DFT results

Q: What does HSE06 on r2SCAN geometries give for an O atom (neighbours In at 2.15 Å (which has 6 O), In at 2.18 Å (5 O), In at 2.21 Å (5 O), In at 2.26 Å (5 O), Zn at 2.47 Å (4 O); 2.55 Å from the defect) at interstitial H (charge -1; as H on metal; nearest metals Zn at 1.7 Å, In at 1.9 Å, Zn at 2.9 Å, In at 2.9 Å and In at 3.4 Å) in InGaZnO4 in a low-density amorphous state at 5.53 g/cm³ (remark: such values missed their lab check; a learned potential made the glass; usually not the lowest form at this charge)?
A: The ¹⁷O QCC (C_Q) is -0.61 MHz and the asymmetry parameter η of the electric field gradient tensor is 0.54.